SiFBr⁺ + Br + 2e⁻ channel in electron ionization of gaseous SiFBr2 / r2SCAN-D4//ωB97X-D3(BJ) (remark: not checked against measurements) / thermochemical threshold energy at 0 K 12.02 eV
amorphous In-Ga-Zn oxide (In:Ga:Zn = 4:2:3), 12 O atoms (those within 4 Å of the defect) at an O vacancy holding one H (charge +1; as H on metal; the missing O was bonded to 1 In, 1 Ga and 2 Zn; nearest metals Zn at 1.8 Å, Zn at 2.1 Å, In at 2.5 Å, Ga at 2.9 Å and Zn at 3.4 Å) / DFT (r2SCAN) (remark: not checked against measurements; a learned potential made the glass; without the cell's charged background, about 0.2 eV higher per unit of positive charge) / mean initial-state O 1s binding-energy shift (relative to the same atoms without the defect) 0.08 eV